Task: estimate the ωB97X-D3(BJ) result for gaseous CHBr⁺ (doublet, cation of: bromomethylene).
Answer: C-H internuclear distance 1.097 angstrom, C-Br internuclear distance 1.693 angstrom and Br–C–H angle 133 degrees

Q: What does ωB97X-D3(BJ) give for the TS for the abstraction Al(CH3)2Cl + OH → Al(CH2)(CH3)Cl + H2O in the gas phase (doublet pathway)?
A: The C···H separation in the bond undergoing cleavage is 1.43 angstrom, the Mayer bond order of the breaking C–H bond is 0.45, the length of the developing oxygen–hydrogen bond is 1.24 angstrom and the MBO of the forming O–H bond is 0.43.

Task: estimate the PBE0-D3(BJ) result for gaseous CH3.
Answer: d(C-H), centre to ligand 1.079 angstrom, intrinsic atomic orbital (IAO) charge of the central C atom -0.59 e and net atomic charge of the central carbon atom by Bader partitioning -0.12 e

Q: What does ωB97X-D3(BJ) give for the transition state of the gas-phase abstraction Ru(CH2CHCHCH2)(PhEt) + OH → Ru(cyclo[C(CH2CH2)CHCHCHCHCH])(CH2CHCHCH2) + H2O (doublet path; PhEt: ethylbenzene)?
A: The C···H separation in the bond undergoing cleavage is 1.23 angstrom, the Mayer bond order of the breaking C–H bond is 0.66, the length of the developing oxygen–hydrogen bond is 1.29 angstrom and the MBO of the forming O–H bond is 0.41.

Q: What does ωB97X-D3(BJ) give for the product complex for the gas-phase abstraction reaction AlH(CH3)2 + NH2 → AlH(CH2)(CH3) + NH3 (in the doublet electronic state)?
A: The C–H distance (bond broken in the reaction) is 3.26 angstrom, the MBO of the C–H bond that breaks in the reaction is 0.00, the N–H distance (bond formed in the reaction) is 1.02 angstrom and the bond order (Mayer) of the N–H bond formed on going from reactants to products is 0.97.

Task: estimate the ωB97X-D3(BJ) result for the reactant complex of the gas-phase reaction Ru(C2H5)Cp(CO)2 + Si(O)(OSiH3)3 → Ru(CH3CH)Cp(CO)2 + Si(OH)(OSiH3)3 (doublet; second reactant: a molecular model of a non-bridging oxygen, which is an Si-O radical; surface modeled: silica).
Answer: C–H distance (bond broken in the reaction) 1.10 angstrom, MBO of the C–H bond that breaks in the reaction 0.91, O–H distance (bond formed in the reaction) 2.33 angstrom and bond order (Mayer) of the O–H bond formed on going from reactants to products 0.00

Task: estimate the ωB97X-D3(BJ) result for the gas-phase abstraction Ni(tmeda)Cl2 + H → Ni(CH3N(CH2)CH2CH2N(CH3)CH3)Cl2 + H2 (tmeda: tetramethylethylenediamine).
Answer: length of the reacting C–H bond in the first reactant 1.10 angstrom, Mayer bond index for the C-H bond that reacts in the first reactant 0.94, Hirshfeld atomic charge on nickel in reactant 1 0.28 e and Hirshfeld atomic charge of the carbon at the reaction centre in the first reactant -0.06 e

Task: estimate the ωB97X-D3(BJ) result for the transition state of the gas-phase abstraction Pt(MeCp)(CH3)3 + CH3 → Pt(MeCp)(CH2)(CH3)2 + CH4 (doublet pathway).
Answer: C···H separation in the bond undergoing cleavage 1.31 angstrom, Mayer bond order of the breaking C–H bond 0.56, length of the developing carbon–hydrogen bond 1.39 angstrom and MBO of the forming C–H bond 0.49

Task: estimate the ωB97X-D3(BJ) result for the transition state of the gas-phase abstraction Ru(dmpd)2 + OH → Ru(CH3C(CH2)CHC(CH2)CH2)(dmpd) + H2O (doublet path; dmpd: 2,4-dimethylpentadienyl).
Answer: C···H separation in the bond undergoing cleavage 1.33 angstrom, Mayer bond order of the breaking C–H bond 0.55, length of the developing oxygen–hydrogen bond 1.31 angstrom and MBO of the forming O–H bond 0.38

Task: estimate the ωB97X-D3(BJ) result for the TS for the abstraction Al(C2H5)3 + CH3 → Al(CH3CH)(C2H5)2 + CH4 in the gas phase (doublet pathway).
Answer: C···H separation in the bond undergoing cleavage 1.28 angstrom, Mayer bond order of the breaking C–H bond 0.56, length of the developing carbon–hydrogen bond 1.46 angstrom and MBO of the forming C–H bond 0.45

Task: estimate the PBE0-D3(BJ) result for gaseous CH2Br2.
Answer: d(C-H), centre to ligand 1.083 angstrom, d(C-Br), centre to ligand 1.920 angstrom, intrinsic atomic orbital (IAO) charge of the central C atom -0.43 e and net atomic charge of the central carbon atom by Bader partitioning -0.01 e

Task: estimate the ωB97X-D3(BJ) result for the bimolecular gas-phase abstraction step H + In(CH3)3 → In(CH2)(CH3)2 + H2.
Answer: length of the reacting C–H bond in the first reactant 1.10 angstrom, Mayer bond index for the C-H bond that reacts in the first reactant 0.95, Hirshfeld atomic charge on indium in reactant 1 0.60 e and Hirshfeld atomic charge of the carbon at the reaction centre in the first reactant -0.31 e

Task: estimate the ωB97X-D3(BJ) result for the gas-phase reaction CH3CH2OH + Si(O)(OSiH3)3 → CH2CH2OH + Si(OH)(OSiH3)3 (second reactant: a molecular model of a non-bridging oxygen, which is an Si-O radical; surface modeled: silica).
Answer: length of the reacting C–H bond in the first reactant 1.10 angstrom, Mayer bond index for the C-H bond that reacts in the first reactant 0.97 and Hirshfeld atomic charge of the carbon at the reaction centre in the first reactant -0.12 e

Task: estimate the ωB97X-D3(BJ) result for gaseous CH2 (name: methylene).
Answer: central atom–ligand distance d(C–H) 1.081 angstrom and H–C–H angle 135 degrees

Q: What does ωB97X-D3(BJ) give for the reactant complex of the gas-phase abstraction Cu(dmap)2 + H → Cu(CH3N(CH3)CHCH(CH3)O)(dmap) + H2 (singlet; dmap: 1-dimethylamino-2-propoxide)?
A: The C–H distance (bond broken in the reaction) is 1.10 angstrom, the MBO of the C–H bond that breaks in the reaction is 0.91, the H–H distance (bond formed in the reaction) is 2.07 angstrom and the H–H Mayer bond order (bond formed in the reaction) is 0.00.

Task: estimate the ωB97X-D3(BJ) result for gaseous CHFCl2⁻ (doublet, in loosely held pieces, anion of: dichlorofluoromethane).
Answer: C-H internuclear distance 1.105 angstrom, C-F internuclear distance 1.345 angstrom and closest C-Cl distance 1.725 angstrom

Task: estimate the ωB97X-D3(BJ) result for the prereaction complex for CH3CH2OH(g) + Si(O)(OSiH3)3(g) → CH2CH2OH(g) + Si(OH)(OSiH3)3(g) (doublet; second reactant: a molecular model of a non-bridging oxygen, which is an Si-O radical; surface modeled: silica).
Answer: C–H distance (bond broken in the reaction) 1.10 angstrom, MBO of the C–H bond that breaks in the reaction 0.96, O–H distance (bond formed in the reaction) 2.77 angstrom and bond order (Mayer) of the O–H bond formed on going from reactants to products 0.00

Task: estimate the ωB97X-D3(BJ) result for Ru(CO)4 + CH4 → RuH(CH3)(CO)4 (gas phase, oxidative addition).
Answer: interatomic distance of the former C–H bond in the product 2.63 angstrom, Mayer's bond order for the ruptured carbon-hydrogen bond in the reaction product 0.00, interatomic distance R(Ru-C) of the newly created bond in the product 2.18 angstrom, Mayer bond index for the Ru-C bond formed in the product 0.82, interatomic distance R(Ru-H) of the newly created bond in the product 1.63 angstrom and Mayer bond index for the Ru-H bond formed in the product 0.82

Task: estimate the ωB97X-D3(BJ) result for the gas-phase abstraction SiH(CH3)3 + O → SiH(CH2)(CH3)2 + OH.
Answer: length of the reacting C–H bond in the first reactant 1.10 angstrom, Mayer bond index for the C-H bond that reacts in the first reactant 0.93 and Hirshfeld atomic charge of the carbon at the reaction centre in the first reactant -0.24 e

Q: What does ωB97X-D3(BJ) give for the gas-phase abstraction Pt(MeCp)(CH3)3 + Cl → Pt(MeCp)(CH2)(CH3)2 + HCl?
A: The length of the reacting C–H bond in the first reactant is 1.10 angstrom, the Mayer bond index for the C-H bond that reacts in the first reactant is 0.96, the Hirshfeld atomic charge on platinum in reactant 1 is 0.49 e and the Hirshfeld atomic charge of the carbon at the reaction centre in the first reactant is -0.22 e.

Task: estimate the ωB97X-D3(BJ) result for the reactant complex of the gas-phase abstraction Ti(N(CH3)2)4 + CH3 → Ti(CH3NCH2)(N(CH3)2)3 + CH4 (in the doublet electronic state).
Answer: C–H distance (bond broken in the reaction) 1.10 angstrom, MBO of the C–H bond that breaks in the reaction 0.92, C–H distance (bond formed in the reaction) 2.70 angstrom and bond order (Mayer) of the C–H bond formed on going from reactants to products 0.02

Q: What does ωB97X-D3(BJ) give for the reactant complex of the gas-phase abstraction Ir(MeCp)(chd) + O → Ir(cyclo[C(CH2)CHCHCHCH])(chd) + OH (triplet; chd: 1,3-cyclohexadiene)?
A: The C–H distance (bond broken in the reaction) is 1.10 angstrom, the MBO of the C–H bond that breaks in the reaction is 0.94, the O–H distance (bond formed in the reaction) is 3.11 angstrom and the bond order (Mayer) of the O–H bond formed on going from reactants to products is 0.00.

Q: What does ωB97X-D3(BJ) give for the gas-phase reaction SiCl3(CH2CH2CH3) + Si(O)(OSiH3)3 → SiCl3(CHCH2CH3) + Si(OH)(OSiH3)3 (second reactant: a molecular model of a non-bridging oxygen, which is an Si-O radical; surface modeled: silica)?
A: The length of the reacting C–H bond in the first reactant is 1.10 angstrom, the Mayer bond index for the C-H bond that reacts in the first reactant is 0.90 and the Hirshfeld atomic charge of the carbon at the reaction centre in the first reactant is -0.19 e.

Q: What does ωB97X-D3(BJ) give for the gas-phase abstraction Ir(EtCp)(chd) + CH3 → Ir(cyclo[C(CHCH3)CHCHCHCH])(chd) + CH4 (chd: 1,3-cyclohexadiene)?
A: The length of the reacting C–H bond in the first reactant is 1.10 angstrom, the Mayer bond index for the C-H bond that reacts in the first reactant is 0.94, the Hirshfeld atomic charge on iridium in reactant 1 is 0.15 e and the Hirshfeld atomic charge of the carbon at the reaction centre in the first reactant is -0.07 e.

Task: estimate the PBE0-D3(BJ) result for gaseous vtms (vtms: vinyltrimethylsilane, SiC5H12).
Answer: bond length d(C–H) 1.09 angstrom, C-C distance 1.33 Å, nearest-neighbor Si-C distance 1.870 angstrom and length of the longest Si-C bond 1.88 angstrom

Q: What does ωB97X-D3(BJ) give for the gas-phase abstraction Pt(CH3)2(cod) + CH3 → Pt(CH2)(CH3)(cod) + CH4 (cod: 1,5-cyclooctadiene)?
A: The length of the reacting C–H bond in the first reactant is 1.10 angstrom, the Mayer bond index for the C-H bond that reacts in the first reactant is 0.96, the Hirshfeld atomic charge on platinum in reactant 1 is 0.36 e and the Hirshfeld atomic charge of the carbon at the reaction centre in the first reactant is -0.27 e.

Task: estimate the ωB97X-D3(BJ) result for the gas-phase oxidative addition MoCp(CO)(NO) + CH4 → MoH(CH3)Cp(CO)(NO).
Answer: C–H bond length (reacting bond, second reactant) 1.10 angstrom, Mayer bond order of the reacting C-H bond in the second reactant 1.00 and carbon partial charge in reactant 2 (Hirshfeld scheme) -0.17 e

Q: What does ωB97X-D3(BJ) give for gaseous CHFBr2 (name: dibromofluoromethane)?
A: The C-H internuclear distance is 1.086 angstrom, the C-F internuclear distance is 1.349 angstrom, the central atom–ligand distance d(C–Br) is 1.919 angstrom, the Br–C–Br angle is 112 degrees, the Br–C–F angle is 110 degrees and the Br–C–H angle is 108 degrees.

Task: estimate the ωB97X-D3(BJ) result for the transition state of the gas-phase abstraction Ir(EtCp)(chd) + OH → Ir(cyclo[CH2CHCHCHCHCH])(EtCp) + H2O (doublet path; chd: 1,3-cyclohexadiene).
Answer: C···H separation in the bond undergoing cleavage 1.41 angstrom, Mayer bond order of the breaking C–H bond 0.49, length of the developing oxygen–hydrogen bond 1.20 angstrom and MBO of the forming O–H bond 0.48

Q: What does ωB97X-D3(BJ) give for the transition state of the gas-phase abstraction Ir(EtCp)(chd) + OH → Ir(cyclo[C(CHCH3)CHCHCHCH])(chd) + H2O (doublet path; chd: 1,3-cyclohexadiene)?
A: The C···H separation in the bond undergoing cleavage is 1.18 angstrom, the Mayer bond order of the breaking C–H bond is 0.74, the length of the developing oxygen–hydrogen bond is 1.42 angstrom and the MBO of the forming O–H bond is 0.29.

Task: estimate the ωB97X-D3(BJ) result for the reactant complex of the gas-phase oxidative addition RhCl(CO)2 + CH4 → RhH(CH3)Cl(CO)2 (singlet).
Answer: C–H distance (bond broken in the reaction) 1.12 angstrom, MBO of the C–H bond that breaks in the reaction 0.87, Rh–C distance (bond formed in the reaction) 2.45 angstrom, bond order (Mayer) of the Rh–C bond formed on going from reactants to products 0.21, Rh–H distance (bond formed in the reaction) 2.09 angstrom and bond order (Mayer) of the Rh–H bond formed on going from reactants to products 0.13

Task: estimate the ωB97X-D3(BJ) result for gaseous CHF3 (name: trifluoromethane).
Answer: C-H internuclear distance 1.092 angstrom, central atom–ligand distance d(C–F) 1.338 angstrom, F–C–F angle 108 degrees and F–C–H angle 110 degrees